- model native CuO_x surface (Cu₂O(100), 5.6 bridge-bonded OH per nm²) relative to an amorphous SiO₂ surface (4.1 OH per nm²), initial uptake of (2,4-dimethylpentadienyl)(ethylcyclopentadienyl)ruthenium with no inhibitor, 10 Pa precursor partial pressure: transition-state theory on rev-vdW-DF2//r2SCAN+rVV10 (no better than guessing on published processes) (remark: this method missed its lab check on sticking probabilities; first steps on ideal surfaces, not a film's selectivity; one patch of a glass that a learned potential made; the limits are for a further step that takes 1 s or no time; the slab has a lower form; this approach missed its lab check on selectivity; uptake on SiO2 is rough; uptake on oxidised Cu may be too low) lower-bound log₁₀ uptake-rate ratio, oxidised Cu/SiO₂, at 150 °C -10.4, log10(rox-Cu/r_SiO₂) upper bound (150 °C) -1.0